Formula	Space group	Functional	Remark	Largest atomic moment [μB]	Magnetisation [T]	Size of the spin polarisation at Fermi level [%]	Lead of parallel spins over the best other order [meV per magnetic atom]
VBSeS$_{3}$	C2/m, No. 12	r2SCAN+rVV10	the magnetic order is undecided	1.24	0.14	78	0.0